First-principles data

r²SCAN+rVV10 predicts that a single Pt adatom at a densely packed step edge of Cu(100) (remark: this method missed its lab check on metal adatoms) has an E_ads at the step foot (vs. free atom, negative = bound) of -5.952 eV.